First-principles data

## tetragonal RbGeBr2I [P4/mmm]
r2SCAN meta-GGA results
calculated Eg^dir: 0.352 eV

## trigonal In3As2Sb [P3m1]
PBE0 results
remark: doubtful: the step to a band edge, which was taken from another method's bands, may not hold here
calculated Eg^dir: 0.438 eV